Computed values

| Formula | Symmetry | Functional | Result |
|---|---|---|---|
| AgHg$_2$GaTe$_4$ | I$\bar{4}$2m, #121 | r2SCAN+rVV10 | electric field gradient V$_{zz}$ at Te -20.0 ×10²¹ V/m²; Te quadrupolar asymmetry parameter η$_Q$ 0.83 |
| LaRhTiO6 | C2 | r2SCAN meta-GGA | d$_{NN}$(Rh–O) 1.85 Å; d$_{NN}$(Ti–O) 1.85 Å; d$_{NN}$(La–O) 2.39 Å |
| BaSrCu$_2$Sn$_4$ | Amm2, #38 | r2SCAN meta-GGA | average volume per atom 26.4 Å³/atom |
| CaPtV2O8 | P-3m1 | r2SCAN shifted to the HSE06 gap | direct absorption edge (α = 1 μm⁻¹) 3.54 eV; calculated onset–gap separation (E$_{onset}$ − E$_{gap}$) 0.15 eV; direct absorption edge (α = 10 μm⁻¹) 3.55 eV; direct contribution to the absorption coefficient at 589 nm 0.00 per μm; theoretical maximum power conversion efficiency of a 0.5 μm thick solar cell from direct absorption 1.0 % |
| IrP3O9 | Cc | r2SCAN shifted to the HSE06 gap | n$_b$(589 nm) 1.72; real part of the refractive index at 589 nm with the electric field 51° off the a axis 1.73; refractive index (589 nm, 14° from c) 1.77 |
| Ag$_2$OsCl$_4$F$_2$ | C2/m, #12 | r2SCAN+rVV10 | hole eff. mass (b direction) 0.89 m₀; hole effective mass along a direction 21° from [101] 40 m₀ |
| Ag$_2$Zn(SCN)$_4$ | C2/c, #15 | r2SCAN meta-GGA | calculated smallest valence-to-conduction band separation at the same k-point 3.50 eV |
| Bi$_2$NiSnO$_6$ | P2$_1$/c, #14 | r2SCAN+U | electron effective mass 1.70 m₀ |